r²SCAN+rVV10 gives the reaction Si-H + NH3 → Si-NH2 + H2 of one molecule with one Si-H bond in hydrogenated a-SiCN containing 39 atom % H (Si36N22C28H54 supercell) (at one 1.47 Å bond picked as typical, with the attacked Si bonded to 1 H and 3 N, and the leaving H to 1 Si, in the product) (remark: the glass is a bond-switching model) a Bader effective charge of the Si being attacked of 3.09 e and a QTAIM charge of the molecule's N atom of -1.62 e.